First-principles data

Compound & Space group & Case & Theory & Remark & Result & experimental value \\
\hline
W₆NiGa & Pm3̄, #200 & - & DFT-r2SCAN & doubtful: two programs disagree under PBEsol & k (589 nm) 3.714; k (193 nm) 2.461 & - \\
FeNiPt₆ & I4/mmm, #139 & - & MACE-MPA-0 (machine-learned potential) & - & formation energy from the elements -0.14 eV/atom & - \\
C₃H₆O & P2₁/c, #14 & - & HSE06+D3(BJ) & - & computed energy gap 5.33 eV & - \\
MgCu₂SnTe₄ & Amm2, #38 & - & optB88-vdW & - & near-Fermi-level density of states (DOS, window half-width ≈ 0.2 eV) 0.315 states/eV per atom & - \\
La2Au4Zn2AlGa & C222 & - & DFT-PBEsol & - & average volume per atom 20.5 Å³ per atom & - \\
InGaP2 & P3m1 & - & GFN1-xTB (tight binding) & - & average volume per atom 24.2 Å³ per atom & - \\
SrAg₃ & Pmmn, #59 & - & r²SCAN+SOC & - & formation energy from the elements -0.18 eV/atom & - \\
CoNi₂Pd & P4/mmm, #123 & - & DFT-PBEsol & without LO-TO splitting & highest optical phonon frequency at Γ 278 cm⁻¹ & - \\
cubic copper(I) nitride & - & shear strain of +1.8% between the [001] and [110] directions & M06 & - & computed energy gap 1.84 eV & unstrained Cu3N (anti-ReO3, Pm-3m): optical gap = 1.92 eV (UV-vis absorption) \\
lanthanum stannate (La₂Sn₂O₇) & Fd3̄m, #227 & uniaxial strain ε = -1.5% along [110] & DFT-PBEsol & - & average volume per atom 13.8 Å³ per atom & - \\
Zr₂CrAu & P4/mmm, #123 & - & DFT-HSE06 & doubtful: it includes the strain energy of another functional's geometry & formation energy from the elements 0.01 eV/atom & - \\
Ba₃Mo₂O₉ & R3̄m, #166 & - & DFT-HSE06 & - & computed direct gap E_g,dir 3.458 eV; Hill shear modulus 53.35 GPa; Hill-averaged Young's modulus 135.1 GPa; C11 203.4 GPa; C12 64.66 GPa; C13 48.43 GPa & - \\
NaLuSe₂ & R3̄m, #166 & - & PET-OMat-S (machine-learned potential) & - & B_0 40 GPa & - \\
IrPt₄Ag₃ & P3m1, #156 & +0.5% (0001) biaxial strain & DFT-PBEsol & - & average volume per atom 15.5 Å³ per atom & - \\
Ti3W2 & R-3m & - & MACE-MPA-0 (machine-learned potential) & - & formation energy from the elements -0.01 eV/atom & - \\
Hf₃SSe₂Te₃ & P3m1, #156 & - & DFT (LDA) & - & near-Fermi-level density of states (DOS, window half-width ≈ 0.2 eV) 0.233 states/eV per atom & - \\